Q: What does r²SCAN+SOC give for MoAs2 (space group C2/m)?
A: The density of states within about 0.2 eV of the Fermi level is 0.326 states/eV per atom.

Task: estimate the MACE-MPA-0 (machine-learned potential) result for Sn5PbSi4Ge2 (space group P1, triclinic).
Answer: volume 28.1 Å³ per atom

Task: estimate the PBEsol on HSE06 bands with spin–orbit coupling result for CdInPSe (space group R3m, rhombohedral).
Answer: hole mobility at 300 K (in the basal plane) 126.0 cm²/(V s), hole mobility at 300 K (along c) 60.12 cm²/(V s), hole mobility at 300 K (along the stress) 60.12 cm²/(V s) and hole mobility at 300 K (across the stress, on average) 126.0 cm²/(V s)

Q: What does r²SCAN+rVV10 give for Sc3CoAl3Ga2 (space group P-62m, hexagonal)?
A: The density of states within about 0.2 eV of the Fermi level is 0.370 states/eV per atom.

Q: What does LDA give for TiZrSSe3 (space group P3m1) (remark: doubtful: it includes the strain energy of another functional's geometry)?
A: The formation energy is -1.38 eV per atom.

Task: estimate the RPA@r²SCAN result for ScRhNiCd (space group F-43m, cubic).
Answer: formation energy -0.49 eV per atom

Task: estimate the MACE-MPA-0 (machine-learned potential) result for Ce2Fe3CoP4 (space group C222).
Answer: formation energy -1.01 eV per atom

Q: What does rVV10 give for ThSe2Cl2 (space group C2/m, monoclinic) ((001)-plane biaxial strain: -3%)?
A: The lowest optical phonon at the zone centre (negative if imaginary) is 36.92 cm⁻¹.